First-principles data

CsNa2H2F (space group Immm), V_H^×, supercell size: 30 atoms, reference: pure elements | DFT-LDA (remark: doubtful: it includes the strain energy of another functional's geometry) | defect formation energy 0.9 eV